Simulation summary

Compound; Symmetry; System; Theory; Remark; Result; lab value
Zn5CdTe6; No. 156; -; LDA (VWN); -; theoretical smallest direct gap 0.678 eV; -
InHg2AuS4; No. 8; -; r2SCAN0; -; theoretical smallest direct gap 0.778 eV; -
FeRuBi2O6; No. 166; -; DFT (PBEsol); -; net moment 0.6 μB per atom; -
Fe2La2CSi2; No. 12; -; DFT (PBEsol); -; density of states within about 0.2 eV of the Fermi level 0.438 states/eV per atom; -
Sn3HfO8; No. 65; -; DFT (PBEsol); -; theoretical smallest direct gap 1.835 eV; -
Al6Cr6Mn; No. 71; lattice fixed to that of MnCr6Ga6; SCAN; doubtful; net moment 0.3 μB per atom; -
Ni4SnSi3; Cmm2; -; DFT (PBEsol); -; energy of formation -0.3 eV per atom; -
Sr2SnI6; R-3m; at 2 GPa; PET-OMAD-S+D3(BJ) (machine-learned potential); -; volume 36 Å³ per atom; -
MnB4; No. 71; (100) biaxial strain, ε = +2.4%; DFT (PBEsol); -; "lattice constant a 2.903 Å; lattice constant b 4.699 Å; lattice constant c 5.475 Å; density 4.366 g/cm³; mean distance to the nearest neighbour 1.811 Å; shortest distance from B to its first shell of neighbours 1.740 Å"; unstrained MnB4 (monoclinic): density 4.45 g/cm³ (theoretical density from lattice)
Nb7Si; No. 139; -; r2SCAN meta-GGA; -; density of states within about 0.2 eV of the Fermi level 1.058 states/eV per atom; -
Bi; No. 194; -; PBEsol+D3; doubtful: it includes the strain energy of another functional's geometry; energy relative to the Pnma structure 57.77 meV/atom; -
TlKMg2Cs2Te4; No. 8; -; r2SCAN meta-GGA; -; mean electron mass 0.70 electron masses; -